Calculated properties

Q: What does HSE06 on r2SCAN geometries (VASP) give for O_Si at the (4,4) quadruple Shockley stacking fault (4SSF) on (0001) in SiC (P6_3mc) (4H polytype, Zhdanov notation read towards the Si face, charge state 0) (remark: not checked against measurements)?
A: The segregation energy at the site closest to the fault plane (relative to the bulk hexagonal site, negative if bound) is -0.008 eV.

Task: estimate the HISS result for a missing O atom near the interface of SiO2 on a relaxed Si0.25Ge0.75(001) substrate (2.9 Å deep in the a-SiO2 layer measured from interface 2, bonded to 2 Si) (remark: one site in one model; the same calculation in HSE06 missed its lab check).
Answer: spacing of the (q/q−1) and (q+1/q) charge transition levels, U_eff = ε(q/q−1) − ε(q+1/q), at q = +1 -2.87 eV

Q: What does RPBE//rev-vdW-DF2 give for HCO/Rh(211) (methylcyclopentadienyl precoverage 1.7 nm⁻²) (A = 1.78 nm²) (remark: the same calculation in rev-vdW-DF2 missed its lab check on clean surfaces; the layer rearranges into a lower form than its reference)?
A: The formation energy E_f with respect to gaseous CH4, H2O and H2 is 1.54 eV.

Task: estimate the PBEsol + non-self-consistent spin-orbit coupling on rescaled r2SCAN geometries result for a freestanding [100]-oriented nanowire, 0.47 nm in diameter, of OsSi (Pm-3m) (4 atoms per unit cell, composition Os2Si2) (remark: run without spin, though it may be magnetic).
Answer: DOS at E_F 0.888 states/(eV atom)

Q: What does RPBE//r2SCAN+rVV10 give for the ligand transfer F* + TiCl4 → Cl* + TiFCl3, which hands Cl to a top Zr atom (originally bonded to 6 F; already with 2 Cl in place of as many F) on β-ZrF4 (100) surface (cell area 1.54 nm²) (remark: r2SCAN+rVV10 missed its lab check on barriers; a higher saddle may lie on the way; other bonds change too; the barrier may be largely the molecule's release from another site; the saddle may be that of another motion)?
A: The forward activation barrier starting from the adsorbed reactant is 0.61 eV, the E_TS relative to the separated reactants is 1.40 eV, the reverse activation barrier relative to an intermediate is 0.91 eV and the largest cumulative energy rise from any state to a later one on the reaction and desorption pathway is 1.40 eV.

Task: estimate the DD-RSH-CAM result for Ba_Ga in zincblende GaP (F-43m) (remark: this method missed its lab check on levels).
Answer: ZPL position for electron capture by a center of charge 0 1.17 eV, reorganisation energy λ for electron capture by a centre of charge 0 0.29 eV, average phonon energy for electron capture in charge state 0 32 meV, Huang–Rhys factor (lower bound) for electron capture in the 0 charge state 9.1, classical CC-diagram barrier to nonradiative electron trapping by a defect of charge 0 0.65 eV and peak emission energy E_em for electron capture at charge 0 (if radiative) 0.87 eV

Task: estimate the r²SCAN result for K on Si's site in Pd2Si (P-62m) (the lowest of the inequivalent sites, rich limits set by the pure elements or spontaneous vacancies, ignoring other compounds) (remark: not checked against measurements).
Answer: K impurity formation energy in the Pd-rich limit, referenced to bulk K 1.27 eV and K impurity formation energy in the Si-rich limit, referenced to bulk K 3.35 eV

Task: estimate the GGA-PBEsol result for Mo segregant at the Ta-terminated Ir(111)/WC-type TaN(0001) coincidence interface (A = 1.02 nm² per solute, coincidence lattice of 16:13 surface meshes, azimuthal rotation 13.9°, TaN strained by 2.7% and 2.7%) (remark: the same calculation in r2SCAN missed its lab check; an idealized interface, with no sites tried inside the TaN; the conductor would break within itself first).
Answer: solute-induced change in the work of separation per solute atom in the Rice-Wang model, solute on the Ir side after fracture (negative = embrittling) -0.33 eV

Task: estimate the B3LYP-D4/C-PCM with no outer waters result for [RuO2(C2H3O2)(OH)(H2O)]⁰(aq) (trigonal bipyramidal, triplet, ligand bound by 1 carboxyl O; ligand, in any protonation state: acetate).
Answer: r(O–H) for the most positive H 0.975 Å, vibrational ZPE 251.4 kJ/mol and Ru coordination number 5

Q: What does LDA give for 12.5 cat% Al-doped polar orthorhombic ZrO2 (Pca21) with charge-compensating vacancies on 3.12% of the oxygen sites and dopants sequentially filling neighboring cation layers perpendicular to the c axis (zero stress, Zr28Al4O62 supercell, single domain, axis 1 ∥ long axis, axis 3 ∥ P (fluorite reference)) (remark: not checked against measurements)?
A: The clamped-film piezoelectric coefficient d33,f along c is -3.22 pm/V.

Task: estimate the RPBE on rescaled r2SCAN geometries result for Ar trapped at a vacancy in Ta (Im-3m) (vacancies in equilibrium, under 1 bar of Ar, if no compound forms) (remark: not checked against measurements).
Answer: log10 of the argon solubility (atoms per host atom) at 100 °C -107.3, log10 of the argon solubility (atoms per host atom) at 400 °C -61.9 and log10 of the argon solubility (atoms per host atom) at 800 °C -40.9

Q: What does r²SCAN give for Pd_Sn in Zn2SnO4 (P4_122)?
A: The closest palladium–oxygen distance, charge state +1 is 1.99 Å, the palladium displacement from the lattice site in the +1 charge state is 0.06 Å, the closest palladium–oxygen distance, charge state 0 is 2.01 Å, the palladium displacement from the lattice site in the 0 charge state is 0.06 Å, the closest palladium–oxygen distance, charge state -1 is 2.03 Å and the palladium displacement from the lattice site in the -1 charge state is 0.03 Å.

Q: What does RPBE//rev-vdW-DF2 give for N2 adsorbed on Ir(111) precovered with 1.9 (Cp) per nm² (1.61 nm² cell) (remark: the same calculation in rev-vdW-DF2 missed its lab check on clean surfaces; the layer has a lower arrangement that the search missed)?
A: The binding energy to the surface (negative if bound) is 0.03 eV.

Q: What does ωB97M-V/SMD//B3LYP-D4 with no outer waters give for the aqueous [Hf(C2H4NO2)2(OH)3]⁻ ion (pentagonal bipyramidal, singlet, ligand bound by 2 amine N and 2 carboxyl O; ligand, in any protonation state: glycinate)?
A: The HOMO level is -10.052 eV, the LUMO eigenvalue (state may have diffuse character) is 0.811 eV, the continuum-model energy of solvation is -328.3 kJ/mol and the molecular dipole moment referenced to the center of mass is 6.17 D.

Task: estimate the r2SCAN on r2SCAN+rVV10 geometries result for a surface W atom (bonded to 10 W, and to Cl and Si of the adsorbate; 0.1 Å above the adsorbate-free surface's top heavy atom; one of 2 alike) beside the adsorbed product of the step SiCl4 → SiCl3* + Cl* on uncovered (110) face of tungsten (adsorbed at an areal density of 0.88/nm²) (remark: the product may have lower forms).
Answer: Bader charge on W in the ground state 0.17 e, net Bader charge of the core-ionized tungsten atom, core-hole charge included -0.41 e and full span of initial-state W 4f7/2 XPS shifts within the set of like atoms (highest − lowest) 0.05 eV

Task: estimate the rev-vdW-DF2 result for the surface reaction O2(ad) → 2 O(ad) on Ru(0001) with coadsorbed CH3 (5.9 nm⁻²) (A = 1.02 nm²).
Answer: r‡(O–O), breaking bond 1.59 Å, magnitude of the TS imaginary frequency with the slab atoms held fixed 468 cm-1, net adsorbate charge at the transition state from Bader analysis -0.98 e and zero-point energy correction to the forward activation energy -0.03 eV